Computed values

| crystal | symmetry | method | remark | result |
|---|---|---|---|---|
| Ir3VY2 | #166 | r2SCAN meta-GGA | - | plasma energy (a) 4.3 eV; plasma energy (c) 5.3 eV |
| Ag3FO4S | #215 | r2SCAN meta-GGA | signs depend on the cell's orientation | piezoelectric stress coefficient (e14) 0.51 C/m² |
| O7Rb2Se2 | #15 | r2SCAN meta-GGA | - | energy of formation -1.2 eV per atom |
| NaCl-type barium polonide | - | r2SCAN+rVV10 and r2SCAN | - | strongest Raman line efficiency 0 ×10⁻⁹ per cm per sr; total Raman efficiency 0 ×10⁻⁹ per cm per sr; mean electronic permittivity 6.10 |